Calculated properties

HSE gives the (001) surface of orthorhombic KMnO4 (space group Pnma, #62) (11.1 Å film) a mean nearest-neighbor separation of 1.779 Å, a vertical distance between the film's topmost and bottommost nuclei of 10.68 Å and a minimum nearest-neighbour distance of 1.562 Å.

HSE gives the (100) surface of tetragonal CsNaHgTe2 (space group I-4m2, #119) (4.8 Å film) a mean nearest-neighbor separation of 3.010 Å, a vertical distance between the film's topmost and bottommost nuclei of 6.742 Å and a minimum nearest-neighbour distance of 2.746 Å.

r²SCAN predicts that the (100) surface of Be4B (space group P4/nmm) (8.3 Å film) has a mean nearest-neighbor separation of 1.958 Å, a vertical distance between the film's topmost and bottommost nuclei of 7.049 Å and a minimum nearest-neighbour distance of 1.882 Å.

r²SCAN predicts that the (100) surface of tetragonal Ba2Y2Ge2O (space group I4/mmm, #139) (7.0 Å film) has a mean nearest-neighbor separation of 2.746 Å, a vertical distance between the film's topmost and bottommost nuclei of 4.788 Å and a minimum nearest-neighbour distance of 2.239 Å.

r²SCAN gives the (100) surface of orthorhombic Ti5Si (space group Cmmm, #65) (5.9 Å film) a mean nearest-neighbor separation of 2.677 Å, a vertical distance between the film's topmost and bottommost nuclei of 3.905 Å and a minimum nearest-neighbour distance of 2.637 Å.

GGA-PBEsol gives the (110) surface of cubic TiMnFeAl (space group F-43m, #216) (4.1 Å film) (remark: doubtful) a mean nearest-neighbor separation of 2.348 Å, a vertical distance between the film's topmost and bottommost nuclei of 2.500 Å and a minimum nearest-neighbour distance of 2.293 Å.

HSE06+D3 predicts that a sheet of ScSeCl (space group Pmmn) (3 layers) has a mean nearest-neighbor separation of 2.566 Å, a vertical distance between the top and bottom atoms of 20.76 Å and an average spacing between neighboring layers of 7.631 Å.

r²SCAN predicts that the (11-20) surface of rhombohedral BaRh2In (space group R-3m, #166) (4.6 Å film) has a mean nearest-neighbor separation of 2.662 Å, a vertical distance between the film's topmost and bottommost nuclei of 2.859 Å and a minimum nearest-neighbour distance of 2.485 Å.

r2SCAN+D3(BJ) predicts that a two-dimensional structure of rhombohedral GeP (space group R-3m, #166) (3 layers) has a mean nearest-neighbor separation of 2.336 Å, a vertical distance between the top and bottom atoms of 19.89 Å and an average spacing between neighboring layers of 7.678 Å.

HSE predicts that the (010) surface of monoclinic Ga3Al2P4Sb (space group Cm, #8) (3.9 Å film) has a mean nearest-neighbor separation of 2.321 Å, a vertical distance between the film's topmost and bottommost nuclei of 3.328 Å and a minimum nearest-neighbour distance of 2.284 Å.

r²SCAN gives the (100) surface of orthorhombic LaPtGa2Al (space group Imm2, #44) (12.8 Å film) a mean nearest-neighbor separation of 2.640 Å, a vertical distance between the film's topmost and bottommost nuclei of 10.97 Å and a minimum nearest-neighbour distance of 2.429 Å.

GGA-PBEsol predicts that a (010) film of Mg2PtAg3O6 (about 14 Å thick ({11-20} on the underlying hexagonal axes), with Ba for the outermost Mg) has a mean nearest-neighbor separation of 2.029 Å, a vertical distance between the top and bottom atoms of 13.37 Å and a nearest-neighbour separation between a substitutional atom and the host film of 2.442 Å.